When amorphous Ti42Si8N50 (without spin, neighbours within 0.45 Å of the summed covalent radii) is calculated with r²SCAN (remark: a learned potential made the glass), the mean N-Si distance is 1.76 Å, the mean Si-Si distance is 2.42 Å, the mean N-Ti distance is 2.11 Å, the mean Si-Ti distance is 2.84 Å and the mean Ti-Ti distance is 3.08 Å.
When the amorphous phase of Ti35Si22N43 (without spin, neighbours within 0.45 Å of the summed covalent radii) is calculated with r²SCAN (remark: a learned potential made the glass), the mean N-Si distance is 1.75 Å, the mean Si-Si distance is 2.43 Å, the mean N-Ti distance is 2.11 Å, the mean Si-Ti distance is 2.78 Å and the mean Ti-Ti distance is 3.11 Å.